First-principles data

Q: What does rev-vdW-DF2 give for solid Li2(hmds)2(C4H10O)2 (C4H10O has SMILES CCOCC) (molecular crystal, sp. gr. P4̄n2, Z(primitive) = 2)?
A: The average Li-O bond distance is 1.925 Å, the mean bridged Li-Li distance is 2.439 Å, the average Li-N bond distance is 2.021 Å, the closest intermolecular H···H contact is 2.19 Å, the shortest intermolecular C···H distance is 3.07 Å and the closest intermolecular C···C contact is 3.66 Å.